compound	space group	system	theory	result
CsLuCdTe3	Cmcm	interstitial H	the study of a defect (r²SCAN+rVV10, against HSE06's band edges)	ΔEf of the defect at midgap under optimal growth conditions for its formation 1.82 eV; E_f(H_i⁺, EF = E_VBM) 1.10 eV
BeZnS2	Pmc2_1	Li interstitial defect	the study of a defect (r²SCAN, against HSE06's band edges, with one trapped carrier's self-interaction removed)	ΔEf of the defect at midgap under optimal growth conditions for its formation 1.24 eV